First-principles data

Within DFT (r2SCAN), CaS$_{12}$Sb$_4$Y$_3$ (100) (Pm) is found to have a r²SCAN adsorption energy E$_{ads}$ of molecularly adsorbed H$_2$O of -0.83 eV.
Within DFT (r2SCAN), AsIr$_2$Rh$_2$Si$_3$ (100) (P2$_1$/c) is found to have a r²SCAN adsorption energy E$_{ads}$ of molecularly adsorbed H$_2$O of -0.28 eV.
The (010) surface of TaNi6Te2 (Cmmm) was studied in DFT (r2SCAN), where its r²SCAN adsorption energy E$_{ads}$ of molecularly adsorbed H$_2$O equals -0.38 eV.
bilayer ruthenate Ca$_3$Ru$_2$O$_7$ (100) was studied in DFT (r2SCAN), where its r²SCAN adsorption energy E$_{ads}$ of molecularly adsorbed H$_2$O equals -1.02 eV.
The (001) surface of TaW5Si2 (Pmma) was studied in DFT (r2SCAN), where its r²SCAN adsorption energy E$_{ads}$ of molecularly adsorbed H$_2$O equals -0.21 eV.
Within DFT (r2SCAN), a (0001)-oriented surface of hafnium titanium lead nitride HfTiPbN (P-6m2) is found to have a r²SCAN adsorption energy E$_{ads}$ of molecularly adsorbed H$_2$O of -0.88 eV.
Within DFT (r2SCAN), Hf$_9$N$_{16}$Si$_8$ (001) (C2/m) is found to have a r²SCAN adsorption energy E$_{ads}$ of molecularly adsorbed H$_2$O of -0.15 eV.
intermetallic TaNb$_2$Bi (001) (P4/nmm) was studied in DFT (r2SCAN), where its r²SCAN adsorption energy E$_{ads}$ of molecularly adsorbed H$_2$O equals -0.11 eV.